Calculated properties

| formula | space group | case | functional | remark | ²⁹Si isotropic hf coupling (Axx + Ayy + Azz)/3 [MHz] | ²⁹Si anisotropic hyperfine parameter b (with A∥ = a + 2b) [MHz] |
|---|---|---|---|---|---|---|
| beta-trisilicon tetranitride | P6₃/m, hexagonal | Mn-for-Si substitution (Mn_Si), charge -2, spin 5/2, about Cs symmetry, nucleus: Si with 4 N at 1.64 to 1.75 Å, 3.1 Å from the atom with the most spin | DD-PBE0 on HSE06 geometries | the isotropic part lacks core polarization | -2.60 | -0.45 |
| 4H-SiC | P63mc | N on C's site next to interstitial O, 4H polytype, charge 0, spin 1/2, on the quasi-cubic site of C, about Cs symmetry, nucleus: Si with 1 O at 1.62 Å, 2 C at 1.85 Å and 1 N at 1.95 Å, with the most spin | DD-PBE0 on HSE06 geometries | this charge is never the stable one; the isotropic part lacks core polarization | -263 | -29.3 |
| diamond cubic elemental silicon | - | substitutional Co impurity (Co_Si), charge 0, spin 1/2, about C3v symmetry, nucleus: Si with 4 Si at 2.35 to 2.36 Å, 5.91 Å from the atom with the most spin, mean of 3 alike | r2SCAN on HSE06 geometries | not fully relaxed; may be spin-contaminated; the isotropic part lacks core polarization | -17.1 | -2.47 |
| sinoite (disilicon dinitride oxide) | - | pair made of H at an interstitial site and antisite N on the O sublattice (Hᵢ–N_O), charge +1, spin 1/2, about Cs symmetry, nucleus: Si with 1 O at 1.62 Å and 3 N at 1.71 to 1.74 Å, 3.64 Å from the atom with the most spin, mean of 2 alike | HSE | the isotropic part lacks core polarization | 5.07 | -0.15 |
| alpha-quartz silicon(IV) oxide | P3₂21, trigonal | Au at an interstitial site (Auᵢ), charge +2, spin 1/2, about C2 symmetry, nucleus: Si with 4 O at 1.59 to 1.66 Å, 3.33 Å from the atom with the most spin, mean of 2 alike | PBEsol on HSE06 geometries | the isotropic part lacks core polarization | 3.05 | -0.27 |
| zircon-type hafnium(IV) silicate | - | Hf-site vacancy (V_Hf), charge -3, spin 1/2, about Cs symmetry, nucleus: Si with 4 O at 1.60 to 1.69 Å, 1.69 Å from the atom with the most spin | HSE | this charge is never the stable one; the isotropic part lacks core polarization | 33.0 | -0.98 |
| indium gallium zinc oxide | P2/m, monoclinic | pair made of an O self-interstitial and a Si-for-Ga substitution (Oᵢ–Si_Ga), Ga and Zn ordered in rows, charge 0, spin 1/2, about C1 symmetry, nucleus: Si with 5 O at 1.70 to 1.74 Å, part of the defect, 1.7 Å from the atom with the most spin | r2SCAN on HSE06 geometries | this charge is never the stable one; the isotropic part lacks core polarization | 28.8 | 0.63 |
| zinc-blende Si₀.₅Ge₀.₅ | - | pair made of a Si-site vacancy and a C-for-Si substitution (V_Si–C_Si), an ordered alloy, charge +1, spin 1/2, about Cs symmetry, nucleus: Si with 4 Ge at 2.40 to 2.41 Å, 6.12 Å from the atom with the most spin, mean of 2 alike | r2SCAN on HSE06 geometries | sensitive to the k-mesh; the isotropic part lacks core polarization | -10.2 | -1.76 |